At the DFT-PBE level, Ti₂SrBaO₆ in Amm2 (-3% biaxial strain in the (001) plane) (remark: doubtful) shows a mean electron effective mass of 0.75 m_e.
At the DFT (r2SCAN) level, ZrGeSi₂O₈ in P3 (at 2 GPa) shows a mean electron effective mass of 0.62 m_e.
According to DFT-PBE, In₂Sc₂LaN₅ in R3m has a mean electron effective mass of 0.66 m_e.
At the DFT (r2SCAN) level, Hf3Ge3Si6N16 in P1 shows a mean electron effective mass of 0.48 m_e.
According to DFT-PBEsol, Sn₂SiGeO₈ in Pmmm (+1% uniaxial strain along [100], other dimensions held) has a mean electron effective mass of 0.21 m_e.
At the GLLB-SC level, WMoSe4 in P-6m2 (+2.4% biaxial strain in the (0001) plane) shows a mean electron effective mass of 0.71 m_e.
At the AM05 level, GaY₂N₃ in P3m1 (on the lattice of In2GaN3) shows a mean electron effective mass of 0.32 m_e.
Measurements on TiO2 (anatase, I41/amd) find an electron mass of 1 m_e (approximate). According to DFT (r2SCAN), fluorite TiO₂ in Fm3̄m has a mean electron effective mass of 0.81 m_e.